DFT results

Q: What does PBEsol give for alpha-cristobalite SiO2 (P41212)?
A: The length of lattice vector a is 5.046 angstrom, the c-axis length is 7.036 angstrom, the density ρ is 2.228 g/cm^3, the mean nearest-neighbour distance is 1.620 angstrom and the smallest separation between any silicon atom and another atom is 1.620 angstrom.
Experiment gives it a = 4.973, c = 6.926 Å (α-cristobalite) and a density of 2.26 g/cm³ (cristobalite, X-ray density, phase in fly ash sintered at 1200 C, X-ray diffraction).

Task: estimate the r2SCAN result for a 2D form of WMoReS6 (-2.4% in-plane uniaxial strain perpendicular to the shortest lattice vector).
Answer: in-plane strain perpendicular to the loading direction 2.803 %